First-principles data

Al2PtTh (Cmcm) | MACE-MPA-0 (machine-learned potential) (remark: doubtful: the cell and its end members may not have kept one structure) | ΔE_mix vs. P63/mmc ThPt3 and P63/mmc ThAl3 -193.6 meV atom⁻¹
NiPtV (Imm2) | DFT-r2SCAN (remark: doubtful: it includes the strain energy of another functional's geometry) | ΔE_f -0.45 eV/atom
Mg2SnSiN4 (I-4), (100) surface, 9.5 Å film | PBE+D3 | ionization energy 5.12 eV
C2MoSi (R3m), Bi_{Si}, 1 in every 7 substituted | DFT-PBEsol (remark: doubtful: the average over energy may be far from the value at the Fermi level itself, and can even change the other way) | N(E) within ~0.4 eV of E_F 0.489 states/eV per atom
Cl6Cs4Pb (R-3c) | PW91 (remark: doubtful: it includes the strain energy of another functional's geometry) | ΔE_f -1.86 eV/atom
Ga2Y, (11-20) film, ca. 13 Å thick | WC | workfunction 4.29 eV
AlAs2Ga2P (P3m1) | HSE06@PBE | calculated min. direct gap 1.797 eV
AlCoRu (Cmcm) | PET-OMat-S (machine-learned potential) | lowest Γ-point phonon frequency excluding acoustic modes (imaginary reported as negative) 25.37 cm-1